Simulation summary

CoNiSi2 (P2_1, no. 4) by DFT (PBEsol) -> N(E) within ~0.2 eV of E_F 0.402 states/eV per atom
ordered Sn0.25Ge0.75 (P6_3mc, no. 186), -0.5% (0001) biaxial strain by MACE-MPA-0 (machine-learned potential) -> minimum optical phonon frequency ω_min at the Γ point (imaginary modes negative) 42.71 cm^-1
Cs2PbGeBr6 (P4/mmm, no. 123) by DFT-LDA (remark: doubtful: it includes the strain energy of another functional's geometry) -> formation energy per atom -1.50 eV atom⁻¹
Cu4Cl3Br (P3m1), +2.4% uniaxial strain along [1-100], other dimensions held by DFT (PBEsol) -> strain-induced change in total energy 1.598 meV per atom